Computed values

Formula & Symmetry & Case & Method & Hydrolysis energy (forming NH3) [eV per H₂O] \\
\hline
Hf6Sr2BaN9 & No. 162 & anion: N & r2SCAN & -3.04 \\